DFT-HSE06 gives In2PbBr2I2 [C2/m, #12] a mean bond length at the In site for 8-fold coordination of 3.589 Å.